{"compound": "Al3Sc(111)/O-terminated α-quartz SiO2(0001) coincidence interface with Sc substituted on Al sites", "system": "one antisite atom per 0.87 nm², 3:4 coincidence of surface cells, 30° rotation, SiO2 strained by 1.7% and 1.7%", "method": "DFT-PBEsol", "remark": "not checked against measurements; an idealized interface, with no sites tried inside the SiO2; the partner has distorted; a lower structure may exist", "min E_seg vs. substitutional solute in bulk Al3Sc (E_seg < 0: segregation favored) [eV]": -1.89}
{"compound": "Cl substituting for Al at the coincidence interface of Al3Sc(111) with Ta-terminated WC-type TaN(0001)", "system": "1 solute per 0.87 nm², 1:4 surface unit cell match, twist angle 0°, TaN strain -1.6% and -1.6%", "method": "RPBE", "remark": "not checked against measurements; an idealized interface, with no sites tried inside the TaN", "min E_seg vs. substitutional solute in bulk Al3Sc (E_seg < 0: segregation favored) [eV]": -0.31}
{"compound": "Si in place of Al at the Σ = 3 (112) symmetric tilt grain boundary (tilt axis [1-10]) in L1_2 Al3Sc", "system": "solute replacing Al at 0.4 Å from the GB plane, coverage of 1 atom per 1.64 nm²", "method": "DFT-r2SCAN", "remark": "not checked against measurements", "energy of the segregated solute minus that of the solute on a substitutional site in bulk Al3Sc [eV]": -0.65}
{"compound": "chlorine substituted for aluminum at the coincidence-site-lattice (CSL) interface of Al3Sc(111) and Ru(0001)", "system": "Γ = 1/0.87 atoms/nm², 3:13 interface supercell, twisted by 16.1°, Ru lattice strained 2.7% and 2.7%", "method": "DFT-PBEsol", "remark": "not checked against measurements; an idealized interface, with no sites tried inside the Ru; the two sides sheared, so it depends on the coverage", "min E_seg vs. substitutional solute in bulk Al3Sc (E_seg < 0: segregation favored) [eV]": -0.90}
{"compound": "S substituting for Al at the coincidence interface of Al3Sc(111) with two sheets of graphene", "system": "substituting on the most compressed Al site, one solute atom per 0.87 nm², matched at 3:16 surface cells, rotated by 30°, graphene strained by 1.8% and 1.8%", "method": "r2SCAN+rVV10", "remark": "not checked against measurements; an idealized interface, with no sites tried inside the graphene", "energy of the segregated solute minus that of the solute on a substitutional site in bulk Al3Sc [eV]": -0.87}
{"compound": "S_Sc substitutional defect at the Al3Sc(111)/Ti(0001) coincidence-lattice interface", "system": "Γ = 1/0.87 atoms/nm², 1:4 interface supercell, twisted by 0°, Ti lattice strained -1.6% and -1.6%", "method": "DFT-r2SCAN", "remark": "not checked against measurements; an idealized interface, with no sites tried inside the Ti", "min E_seg vs. substitutional solute in bulk Al3Sc (E_seg < 0: segregation favored) [eV]": -2.55}